Task: estimate the r2SCAN+rVV10 result for a TiN(001)/Al-terminated Ta2AlC(0001) stack.
Answer: ideal work of separation (W_sep) 1.80 J m-2, work of adhesion W_ad (at most 2γ_metal) 1.80 J m-2, Young–Dupré contact angle 89.3 deg and equilibrium interface separation d_eq 2.20 Å

Q: What does r2SCAN+rVV10 give for V2O5(001) with a hexagonal MoS2(0001) overlayer?
A: The separation work is 0.213 J m-2, the minimum interfacial distance is 2.89 Å and the interfacial dipole shift is -1.63 eV.